Calculated properties

At the r²SCAN+rVV10 level, the cubic HfN(100)/tetragonal MoSi₂(001) interface shows a W_sep of 2.94 J/m², a shortest interfacial contact distance of 1.86 Å and a work function difference (film minus the substrate) of -2.37 eV. At the r²SCAN+rVV10 with HSE06 band edges level, P42/mnm MgF2(100) on P63/mmc LiNbO2(0001) shows a valence-band offset (film minus the substrate) of -8.74 eV and a conduction-band offset (film minus the substrate) of -1.47 eV. At the r²SCAN+rVV10 level, the tetragonal MgF₂(101)/hexagonal MoSe₂(0001) interface shows a W_sep of 0.279 J/m², a shortest interfacial contact distance of 3.08 Å and a dipole potential step across the interface of 0.0379 eV. According to HSE06 + spin-orbit coupling, In0.6875Ga0.3125As/In0.1875Al0.8125As0.6875Sb0.3125 on In0.9375Ga0.0625P(001) has a conduction-band offset (second layer minus the first layer) of 1.05 eV, a valence-band offset (first layer minus the second layer) of 0.0795 eV, a calculated Eg(first layer) of 0.485 eV and a calculated Eg(second layer) of 1.61 eV. According to a dielectric-dependent hybrid + spin-orbit coupling, β-(InₓGa₁₋ₓ)₂O₃ (x = 0.125)/β-AlInₓGa₁₋ₓO₃ (x = 0.5) on β-Ga₂O₃(010) has a conduction-band offset (second layer minus the first layer) of 0.261 eV, a calculated Eg(first layer) of 4.85 eV and a calculated Eg(second layer) of 5.14 eV. At the r²SCAN+rVV10 level, Fd-3m HfW2(100) on I-42d ZnSiAs2(100) (remark: this method failed a lab check: work of separation) shows a W_sep of 3.76 J/m². According to HSE06 + spin-orbit coupling, In₀.₃₇₅Ga₀.₆₂₅As₀.₇₅P₀.₂₅/AlAs₁₋ₓPₓ (x = 0.25) on GaAs(001) has a conduction-band offset (second layer minus the first layer) of 0.191 eV, a valence-band offset (first layer minus the second layer) of 0.652 eV, a calculated Eg(first layer) of 1.10 eV and a calculated Eg(second layer) of 1.94 eV. At the DFT (r2SCAN) level, CsRb₂LuNb₂O₈ in P-3m1 shows an electronic dielectric permittivity εel (r2SCAN meta-GGA) of 3.14.